Relaxed structures from a DFT study of Nb on Si's site at the Si core of the Frank partial of vacancy type in SiC (P63mc)

They can include metastable forms and reference structures, such as a clean host or a free molecule. Learned potentials proposed many of the starting structures, and made any amorphous part.

The defect in the dipole's cell (C360NbSi359, charge -1, net moment 2 μB), relaxed in r2SCAN:
720
Lattice="15.9459 -19.0004 0.0069 16.0182 19.0004 0.1043 0 0 12.3107" pbc="T T T"
C 15.935 -9.074 0.031
Si 19.473 -8.434 0.046
C 14.197 -6.489 0.047
C 21.252 -8.998 0.05
Si 24.799 -8.041 0.065
C 19.481 -6.546 0.063
Si 15.983 -5.929 0.06
Si 21.237 -5.864 0.066
C 16.034 -4.058 0.09
C 21.253 -3.999 0.079
C 10.711 -3.708 0.062
Si 17.799 -3.435 0.091
Si 12.551 -3.337 0.092
C 17.879 -1.561 0.119
Si 16.138 -0.933 0.134
Si 21.35 -0.911 0.088
C 21.178 0.907 0.078
Si 19.489 1.558 0.111
C 8.987 2.862 0.116
C 14.29 3.41 0.146
C 19.474 3.429 0.108
Si 10.732 3.744 0.145
Si 21.233 4.005 0.087
Si 16.029 4.058 0.129
C 10.687 5.603 0.11
Si 7.116 5.745 0.065
C 16.008 5.932 0.109
Si 12.456 6.375 0.11
Si 17.769 6.574 0.1
C 7.126 7.652 0.064
C 12.467 8.253 0.093
C 17.767 8.466 0.086
Si 10.659 8.681 0.085
Si 15.991 9.08 0.087
C 10.663 10.562 0.069
C 12.694 -1.511 0.169
Si 10.983 -0.871 0.223
C 16.127 0.933 0.16
Si 14.39 1.551 0.186
C 11.043 0.918 0.28
Si 9.223 1.022 0.391
Si 6.354 0.23 1.225
C 8 -3.318 1.407
Si 4.458 -2.305 1.426
C 4.494 -0.357 1.354
Si 0.788 0.322 1.446
C 25.306 0.407 1.429
C 16.782 -16.754 1.486
C 18.616 -14.201 1.526
C 13.227 -14.043 1.518
Si 15.023 -13.492 1.525
Si 20.403 -13.519 1.55
C 15.039 -11.572 1.548
C 9.726 -11.108 1.528
Si 13.28 -10.829 1.544
C 7.945 -8.388 1.508
Si 11.512 -8.151 1.543
C 6.166 -5.674 1.481
Si 7.971 -5.225 1.466
C 2.63 -2.901 1.457
Si 24.277 -1.107 1.52
Si 22.1 1.537 1.509
C 6.348 2.285 1.481
Si 2.66 2.877 1.478
C 20.4 -11.589 1.574
Si 18.606 -10.997 1.563
C 18.598 -9.096 1.579
C 13.265 -8.933 1.558
C 23.924 -8.749 1.603
Si 16.83 -8.456 1.575
Si 22.118 -8.306 1.594
C 16.847 -6.566 1.597
C 22.118 -6.438 1.604
C 11.521 -6.266 1.557
Si 18.614 -5.933 1.604
Si 13.34 -5.833 1.587
Si 23.867 -5.713 1.603
C 18.654 -4.059 1.625
C 13.401 -3.983 1.627
C 23.847 -3.895 1.602
Si 15.186 -3.417 1.633
Si 20.407 -3.397 1.623
Si 9.819 -3.012 1.604
Si 25.505 -2.992 1.598
C 29.113 -2.935 1.593
C 20.509 -1.533 1.647
C 30.899 -0.308 1.572
Si 27.167 0.521 1.563
C 27.357 2.508 1.6
Si 29.172 3.018 1.604
Si 8.036 3.306 1.629
C 22.057 3.381 1.622
Si 23.869 3.758 1.618
C 8.028 5.216 1.616
C 23.924 5.628 1.617
C 18.639 5.935 1.641
Si 25.744 5.983 1.625
Si 9.775 6.096 1.641
Si 15.125 6.537 1.646
Si 20.416 6.511 1.631
C 9.796 7.98 1.626
Si 7.981 8.373 1.605
C 15.122 8.424 1.629
C 20.416 8.394 1.621
Si 23.993 8.718 1.62
Si 13.329 8.942 1.628
Si 18.656 9.079 1.622
C 13.319 10.841 1.612
C 18.642 10.978 1.608
Si 11.51 11.3 1.606
Si 22.203 11.414 1.606
Si 16.858 11.634 1.608
C 11.497 13.214 1.599
C 16.843 13.556 1.594
Si 13.219 14.092 1.596
Si 18.64 14.174 1.585
Si 14.974 16.756 1.577
C 15.28 -1.553 1.672
Si 13.553 -0.915 1.704
Si 18.744 -0.93 1.657
C 13.568 0.926 1.734
C 18.714 0.935 1.691
Si 16.968 1.564 1.697
C 11.678 3.32 1.695
C 16.894 3.441 1.669
Si 13.409 3.99 1.681
Si 18.64 4.059 1.653
C 13.37 5.841 1.653
C 9.952 -1.18 1.791
Si 11.829 1.506 1.793
C 8.765 -0.07 2.039
C 7.284 -0.561 2.608
Si 7.182 -2.511 2.902
Si 3.565 0.305 2.928
C 14.038 -16.696 3.032
Si 15.867 -16.101 3.031
Si 8.847 -7.852 3.046
C 8.834 -5.95 3.022
Si 5.314 -4.947 3.013
C 5.348 -3.002 2.974
C 1.721 -0.325 2.972
C 3.586 2.237 3.007
Si 5.402 2.907 3.029
C 15.911 -14.174 3.058
Si 17.708 -13.558 3.068
Si 12.363 -13.317 3.06
C 17.716 -11.637 3.095
C 12.376 -11.394 3.078
Si 15.939 -10.971 3.09
Si 21.263 -10.886 3.121
Si 10.631 -10.578 3.069
C 15.936 -9.074 3.108
C 21.252 -8.997 3.128
C 10.599 -8.681 3.075
Si 14.177 -8.368 3.102
Si 19.474 -8.432 3.123
Si 24.798 -8.041 3.144
C 14.198 -6.488 3.123
C 19.485 -6.542 3.14
C 24.8 -6.171 3.144
Si 15.984 -5.929 3.138
Si 21.242 -5.859 3.144
Si 10.662 -5.573 3.095
Si 26.523 -5.268 3.145
C 10.711 -3.708 3.139
Si 23.015 -3.308 3.14
C 26.496 -3.336 3.143
Si 28.166 -2.324 3.131
C 23.211 -1.399 3.139
C 28.072 -0.279 3.112
Si 29.96 0.351 3.114
Si 26.485 3.261 3.142
C 5.382 4.871 3.081
Si 7.116 5.745 3.142
C 7.126 7.653 3.142
C 10.663 10.562 3.147
C 21.304 10.848 3.147
C 15.974 10.982 3.15
Si 14.174 11.554 3.148
Si 19.539 11.587 3.144
C 14.148 13.494 3.136
C 19.53 13.508 3.127
Si 15.93 14.189 3.131
C 15.907 16.116 3.116
Si 17.729 16.751 3.099
C 16.035 -4.058 3.166
C 21.268 -3.987 3.157
Si 17.8 -3.434 3.167
Si 12.551 -3.337 3.17
C 17.88 -1.561 3.192
C 12.693 -1.511 3.245
Si 16.138 -0.934 3.209
Si 21.392 -0.909 3.183
C 16.127 0.93 3.231
C 21.417 0.945 3.219
Nb 23.993 1.008 3.213
Si 19.604 1.571 3.212
C 8.987 2.862 3.193
C 24.638 3.059 3.161
C 14.293 3.41 3.222
C 19.494 3.43 3.195
Si 10.732 3.745 3.223
Si 21.247 3.998 3.186
Si 16.032 4.058 3.207
C 26.584 5.217 3.161
C 10.687 5.603 3.187
C 16.009 5.932 3.186
C 21.275 5.857 3.172
Si 23.079 6.322 3.16
Si 12.456 6.375 3.187
Si 17.771 6.573 3.178
C 23.076 8.203 3.158
C 12.467 8.253 3.17
C 17.767 8.466 3.163
Si 10.659 8.681 3.163
Si 21.323 8.955 3.158
Si 15.991 9.079 3.164
Si 10.982 -0.871 3.3
Si 14.392 1.551 3.26
C 11.043 0.917 3.357
Si 9.223 1.022 3.468
Si 6.354 0.23 4.302
C 4.493 -0.357 4.431
Si 7.971 -5.225 4.543
C 8 -3.318 4.485
C 2.63 -2.901 4.534
Si 4.458 -2.305 4.503
Si 0.789 0.323 4.524
C 16.782 -16.754 4.562
C 18.616 -14.201 4.603
C 13.228 -14.043 4.595
Si 15.024 -13.492 4.6
Si 20.404 -13.519 4.627
C 15.039 -11.571 4.624
C 9.728 -11.103 4.606
Si 18.606 -10.996 4.64
Si 13.28 -10.828 4.618
C 13.265 -8.933 4.633
C 7.945 -8.386 4.585
Si 11.512 -8.15 4.619
C 11.521 -6.266 4.634
C 6.166 -5.673 4.559
C 6.348 2.285 4.558
Si 2.661 2.877 4.555
C 20.4 -11.589 4.652
C 18.598 -9.095 4.656
C 23.924 -8.748 4.681
Si 16.83 -8.456 4.652
Si 22.118 -8.306 4.672
C 16.847 -6.566 4.673
C 22.118 -6.437 4.682
Si 18.614 -5.933 4.681
Si 13.34 -5.833 4.664
Si 23.866 -5.712 4.683
C 18.655 -4.059 4.7
C 13.4 -3.983 4.704
C 23.844 -3.891 4.687
Si 15.186 -3.417 4.709
Si 20.408 -3.396 4.699
Si 9.819 -3.012 4.681
Si 25.509 -2.996 4.688
C 29.115 -2.936 4.671
C 15.28 -1.553 4.747
C 20.509 -1.53 4.715
Si 18.745 -0.929 4.727
C 30.901 -0.308 4.651
C 25.366 0.374 4.726
Si 27.221 0.508 4.664
C 18.727 0.936 4.739
C 27.359 2.505 4.68
Si 29.175 3.019 4.678
Si 8.036 3.306 4.706
C 16.896 3.441 4.745
Si 23.866 3.787 4.691
Si 18.643 4.059 4.738
C 8.027 5.217 4.693
C 23.923 5.649 4.704
C 13.37 5.841 4.729
C 18.64 5.935 4.718
Si 25.745 5.989 4.698
Si 9.775 6.096 4.719
Si 15.125 6.537 4.722
Si 20.417 6.511 4.713
C 9.796 7.98 4.704
Si 7.981 8.373 4.683
C 15.122 8.424 4.706
C 20.416 8.395 4.699
Si 23.993 8.719 4.697
Si 13.329 8.942 4.706
Si 18.656 9.079 4.699
C 13.319 10.841 4.689
C 18.641 10.978 4.686
Si 11.51 11.3 4.685
Si 22.203 11.415 4.684
Si 16.858 11.635 4.685
C 11.497 13.214 4.678
C 16.843 13.556 4.671
Si 13.219 14.091 4.674
Si 18.64 14.175 4.662
Si 14.975 16.756 4.655
Si 24.245 -1.13 4.753
Si 13.553 -0.916 4.78
C 13.567 0.926 4.808
Si 16.975 1.565 4.754
C 11.678 3.321 4.772
C 22.058 3.396 4.755
Si 13.409 3.99 4.757
C 9.951 -1.18 4.869
Si 11.829 1.506 4.869
Si 22.147 1.562 4.911
C 8.765 -0.071 5.116
C 7.284 -0.561 5.685
Si 7.182 -2.511 5.979
C 1.722 -0.325 6.05
Si 3.565 0.305 6.005
C 14.043 -16.694 6.109
Si 15.87 -16.099 6.108
C 15.912 -14.173 6.135
Si 17.709 -13.557 6.145
Si 12.377 -13.301 6.138
Si 10.634 -10.574 6.146
Si 8.847 -7.851 6.124
C 8.834 -5.949 6.1
Si 5.314 -4.947 6.091
C 5.348 -3.002 6.052
C 3.586 2.237 6.085
Si 5.402 2.907 6.107
C 17.716 -11.637 6.172
C 12.383 -11.384 6.156
Si 15.94 -10.971 6.167
Si 21.263 -10.886 6.199
C 15.935 -9.074 6.185
C 21.252 -8.997 6.205
C 10.6 -8.678 6.153
Si 14.177 -8.368 6.178
Si 19.473 -8.434 6.201
Si 24.798 -8.04 6.222
C 14.197 -6.488 6.2
C 19.481 -6.546 6.218
C 24.801 -6.17 6.222
Si 15.984 -5.929 6.215
Si 21.236 -5.864 6.223
Si 10.662 -5.573 6.172
Si 26.525 -5.265 6.226
C 16.035 -4.058 6.243
C 21.253 -3.999 6.237
C 10.711 -3.708 6.216
Si 17.8 -3.434 6.243
Si 12.551 -3.337 6.246
Si 22.991 -3.319 6.235
C 26.501 -3.337 6.226
Si 28.172 -2.326 6.213
C 23.145 -1.429 6.247
C 28.103 -0.277 6.203
Si 29.973 0.351 6.2
Si 24.496 1.26 6.155
C 24.7 3.098 6.227
Si 26.54 3.317 6.223
C 5.382 4.871 6.158
C 26.6 5.247 6.237
Si 7.116 5.745 6.22
Si 23.073 6.332 6.24
C 7.126 7.652 6.219
C 23.074 8.21 6.237
C 12.467 8.253 6.248
C 17.767 8.467 6.241
Si 10.659 8.681 6.241
Si 21.321 8.958 6.237
Si 15.991 9.08 6.242
C 10.663 10.562 6.225
C 21.303 10.85 6.225
C 15.974 10.983 6.227
Si 14.174 11.554 6.226
Si 19.539 11.588 6.222
C 14.149 13.493 6.214
C 19.53 13.509 6.204
Si 15.93 14.189 6.208
C 15.907 16.116 6.194
Si 17.729 16.751 6.177
C 17.879 -1.56 6.263
C 12.693 -1.511 6.321
Si 16.138 -0.933 6.282
Si 21.355 -0.905 6.274
C 16.131 0.933 6.297
Si 14.393 1.551 6.331
Si 19.523 1.558 6.312
C 8.987 2.862 6.27
C 14.291 3.41 6.298
C 19.48 3.429 6.283
Si 10.731 3.745 6.299
Si 21.235 4.01 6.289
Si 16.03 4.058 6.283
C 10.687 5.603 6.264
C 16.008 5.932 6.263
C 21.268 5.868 6.261
Si 12.456 6.375 6.264
Si 17.77 6.574 6.256
Si 10.982 -0.871 6.376
C 11.042 0.918 6.433
C 21.237 0.918 6.358
Si 9.223 1.022 6.544
Si 6.354 0.231 7.38
C 4.494 -0.356 7.509
C 16.784 -16.753 7.641
C 6.166 -5.672 7.637
Si 7.972 -5.224 7.621
C 8.001 -3.317 7.563
C 2.631 -2.901 7.612
Si 4.458 -2.305 7.581
Si 0.792 0.323 7.604
C 6.348 2.285 7.636
Si 2.662 2.877 7.633
C 18.617 -14.2 7.681
C 13.234 -14.036 7.673
Si 15.029 -13.489 7.679
Si 20.404 -13.519 7.705
C 15.042 -11.569 7.702
C 20.4 -11.589 7.729
C 9.73 -11.097 7.683
Si 18.606 -10.997 7.718
Si 13.284 -10.824 7.697
C 18.598 -9.097 7.734
C 13.266 -8.93 7.712
Si 16.828 -8.457 7.73
C 7.945 -8.384 7.664
Si 22.118 -8.306 7.749
Si 11.513 -8.149 7.697
C 11.521 -6.265 7.712
Si 13.34 -5.833 7.742
C 30.909 -0.307 7.732
C 25.294 0.463 7.709
Si 27.201 0.525 7.732
C 16.843 13.556 7.749
Si 18.64 14.175 7.74
Si 14.977 16.756 7.735
C 23.924 -8.749 7.758
C 16.844 -6.568 7.751
C 22.118 -6.439 7.76
Si 18.61 -5.936 7.759
Si 23.868 -5.711 7.763
C 18.646 -4.064 7.779
C 13.4 -3.983 7.781
C 23.847 -3.895 7.766
Si 15.185 -3.417 7.786
Si 20.396 -3.403 7.781
Si 9.82 -3.012 7.759
Si 25.495 -2.964 7.764
C 29.117 -2.937 7.751
C 15.279 -1.553 7.822
C 20.483 -1.546 7.8
Si 24.229 -1.078 7.765
Si 18.729 -0.933 7.81
C 18.67 0.929 7.835
Si 16.945 1.565 7.842
C 27.372 2.522 7.757
Si 29.186 3.024 7.758
Si 8.036 3.306 7.784
C 11.676 3.321 7.848
C 16.885 3.442 7.825
C 22.089 3.363 7.811
Si 23.879 3.797 7.769
Si 13.407 3.99 7.834
Si 18.632 4.061 7.817
C 8.028 5.216 7.771
C 23.93 5.651 7.772
C 13.369 5.841 7.806
C 18.634 5.938 7.798
Si 25.752 6 7.777
Si 9.776 6.096 7.796
Si 15.123 6.538 7.799
Si 20.411 6.517 7.794
C 9.796 7.979 7.781
Si 7.981 8.373 7.761
C 15.122 8.424 7.783
C 20.413 8.399 7.779
Si 23.993 8.723 7.776
Si 13.328 8.942 7.783
Si 18.654 9.081 7.778
C 13.319 10.841 7.767
C 18.641 10.98 7.764
Si 11.51 11.3 7.763
Si 22.203 11.417 7.761
Si 16.858 11.635 7.763
C 11.498 13.213 7.757
Si 13.22 14.09 7.753
C 9.953 -1.18 7.947
Si 13.552 -0.915 7.856
C 13.566 0.927 7.881
Si 11.828 1.506 7.944
Si 22.193 1.501 7.9
C 8.766 -0.07 8.194
C 7.285 -0.56 8.763
C 5.348 -3.002 9.13
Si 7.183 -2.51 9.057
C 1.725 -0.324 9.129
Si 3.566 0.305 9.084
C 14.044 -16.693 9.188
Si 15.871 -16.099 9.187
C 15.913 -14.172 9.214
Si 17.71 -13.557 9.224
Si 12.38 -13.299 9.216
C 12.384 -11.382 9.233
Si 15.94 -10.97 9.246
Si 10.635 -10.572 9.225
C 10.6 -8.677 9.231
Si 8.847 -7.85 9.202
C 8.834 -5.949 9.178
Si 5.314 -4.946 9.169
Si 24.463 1.274 9.2
C 3.586 2.238 9.163
Si 5.402 2.908 9.184
C 5.382 4.871 9.236
C 17.717 -11.637 9.251
Si 21.263 -10.886 9.277
C 15.935 -9.074 9.263
C 21.252 -8.998 9.283
Si 14.177 -8.367 9.257
Si 19.472 -8.435 9.279
Si 24.799 -8.041 9.3
C 14.196 -6.488 9.279
C 19.481 -6.547 9.296
C 24.802 -6.173 9.3
Si 15.982 -5.93 9.293
Si 21.237 -5.865 9.3
Si 10.663 -5.573 9.25
Si 26.522 -5.261 9.301
C 16.03 -4.059 9.321
C 21.254 -4.002 9.313
C 10.712 -3.707 9.295
Si 17.794 -3.437 9.322
Si 12.552 -3.336 9.325
Si 22.993 -3.311 9.303
C 26.495 -3.334 9.299
Si 28.165 -2.327 9.288
C 17.867 -1.566 9.345
C 23.15 -1.421 9.299
Si 21.351 -0.904 9.338
C 28.083 -0.273 9.271
Si 29.966 0.353 9.273
C 8.988 2.862 9.348
C 24.701 3.107 9.297
Si 26.541 3.32 9.301
Si 21.245 3.987 9.343
C 26.602 5.25 9.314
C 10.687 5.603 9.343
Si 7.116 5.745 9.298
C 16.004 5.933 9.341
C 21.27 5.855 9.328
Si 23.073 6.327 9.314
Si 12.457 6.374 9.343
Si 17.765 6.576 9.333
C 7.126 7.652 9.297
C 23.074 8.207 9.313
C 12.468 8.252 9.326
C 17.765 8.468 9.319
Si 10.659 8.68 9.318
Si 21.321 8.96 9.313
Si 15.99 9.08 9.32
C 10.663 10.561 9.302
C 21.304 10.851 9.302
C 15.974 10.983 9.305
Si 14.174 11.554 9.304
Si 19.539 11.589 9.3
C 14.15 13.493 9.292
C 19.53 13.509 9.282
Si 15.93 14.189 9.286
C 15.909 16.116 9.273
Si 17.73 16.751 9.255
C 12.695 -1.51 9.4
Si 16.13 -0.933 9.363
C 16.106 0.931 9.38
C 21.233 0.918 9.389
Si 14.379 1.551 9.412
Si 19.518 1.552 9.372
C 14.285 3.411 9.377
C 19.481 3.426 9.351
Si 10.732 3.744 9.378
Si 16.023 4.06 9.361
Si 10.984 -0.87 9.455
C 11.045 0.918 9.512
Si 9.225 1.022 9.623
Si 6.355 0.231 10.458
C 8.001 -3.317 10.641
C 4.494 -0.356 10.587
C 16.783 -16.753 10.719
C 7.945 -8.386 10.741
C 6.166 -5.672 10.715
Si 7.972 -5.224 10.699
C 2.631 -2.901 10.69
Si 4.458 -2.305 10.659
Si 0.79 0.323 10.68
C 25.275 0.47 10.74
C 6.348 2.285 10.714
Si 2.661 2.877 10.712
C 18.616 -14.2 10.759
C 13.233 -14.037 10.75
Si 15.028 -13.49 10.757
Si 20.404 -13.519 10.783
C 15.041 -11.57 10.78
C 20.4 -11.589 10.807
C 9.729 -11.099 10.761
Si 18.606 -10.997 10.796
Si 13.283 -10.825 10.776
C 18.598 -9.097 10.812
C 13.266 -8.93 10.79
C 23.924 -8.75 10.836
Si 16.828 -8.457 10.808
Si 22.118 -8.306 10.827
Si 11.513 -8.15 10.776
C 16.844 -6.568 10.829
C 22.118 -6.439 10.838
C 11.521 -6.266 10.79
Si 18.61 -5.937 10.837
Si 13.34 -5.833 10.82
Si 23.867 -5.71 10.837
C 23.847 -3.893 10.839
Si 9.82 -3.012 10.837
Si 25.494 -2.962 10.838
C 29.115 -2.936 10.826
Si 24.226 -1.074 10.816
C 30.904 -0.307 10.807
Si 27.185 0.524 10.8
C 27.368 2.52 10.833
Si 29.183 3.023 10.836
Si 23.876 3.791 10.844
C 8.028 5.216 10.849
C 23.929 5.646 10.848
Si 7.981 8.373 10.838
C 13.319 10.841 10.845
C 18.641 10.979 10.841
Si 11.511 11.299 10.839
Si 22.203 11.416 10.84
Si 16.858 11.635 10.841
C 11.498 13.212 10.831
C 16.843 13.556 10.827
Si 13.219 14.091 10.829
Si 18.64 14.175 10.818
Si 14.975 16.756 10.811
C 18.645 -4.065 10.857
C 13.4 -3.983 10.86
Si 15.185 -3.417 10.866
Si 20.396 -3.405 10.853
C 15.28 -1.552 10.906
C 20.48 -1.551 10.869
Si 13.553 -0.915 10.938
Si 18.725 -0.934 10.882
C 18.652 0.928 10.896
Si 22.174 1.496 10.921
Si 16.935 1.564 10.912
Si 8.037 3.306 10.862
C 11.676 3.32 10.928
C 16.882 3.442 10.898
C 22.085 3.361 10.877
Si 13.407 3.99 10.914
Si 18.63 4.061 10.883
C 13.369 5.841 10.886
C 18.634 5.938 10.872
Si 25.751 5.997 10.855
Si 9.776 6.096 10.874
Si 15.123 6.538 10.879
Si 20.411 6.514 10.861
C 9.796 7.979 10.859
C 15.122 8.424 10.862
C 20.414 8.397 10.853
Si 23.993 8.72 10.853
Si 13.328 8.942 10.861
Si 18.654 9.08 10.854
C 9.953 -1.18 11.024
C 13.567 0.927 10.968
Si 11.828 1.506 11.026
C 8.767 -0.07 11.271
C 7.285 -0.56 11.841
Si 7.182 -2.51 12.135
Si 5.314 -4.947 12.246
C 5.348 -3.002 12.207
C 1.722 -0.325 12.206
Si 3.565 0.305 12.161
C 3.586 2.237 12.241
C 14.039 -16.694 12.266
Si 15.867 -16.1 12.265
C 15.911 -14.173 12.292
Si 17.709 -13.557 12.302
Si 12.375 -13.304 12.294
C 17.716 -11.637 12.329
C 12.382 -11.386 12.311
Si 15.939 -10.971 12.325
Si 10.633 -10.576 12.304
C 10.599 -8.68 12.31
Si 14.177 -8.368 12.336
Si 8.847 -7.852 12.28
C 8.834 -5.95 12.256
Si 10.662 -5.573 12.328
C 28.08 -0.275 12.343
Si 29.959 0.351 12.347
Si 24.469 1.254 12.284
Si 5.402 2.907 12.262
C 5.382 4.871 12.314
C 15.907 16.116 12.349
Si 17.729 16.751 12.332
Si 21.263 -10.886 12.354
C 24.801 -6.172 12.376
Si 26.524 -5.265 12.374
Si 22.992 -3.313 12.372
C 26.5 -3.341 12.37
Si 28.164 -2.323 12.362
C 23.146 -1.423 12.359
C 24.693 3.092 12.371
Si 26.533 3.311 12.379
C 26.598 5.242 12.391
C 21.267 5.863 12.398
Si 23.075 6.321 12.392
C 23.075 8.202 12.391
Si 21.322 8.955 12.39
C 21.304 10.848 12.38
C 15.974 10.982 12.383
Si 14.174 11.554 12.381
Si 19.539 11.587 12.377
C 14.148 13.494 12.369
C 19.53 13.508 12.36
Si 15.929 14.189 12.364
